Task: estimate the HSE06 result for TiZr6Bi [#143] (remark: doubtful: it includes the strain energy of another functional's geometry).
Answer: E_form -0.10 eV atom⁻¹

Q: What does r²SCAN+SOC give for Ca2ZnSb2 [#12]?
A: The E_form is -0.84 eV atom⁻¹.

Task: estimate the PBEsol result for In3GaTe4 [#47].
Answer: E_form -0.26 eV atom⁻¹

Task: estimate the PET-MAD-S 1.6 (machine-learned potential) result for Ta2Ti2BiSb [#107].
Answer: E_form 0.02 eV atom⁻¹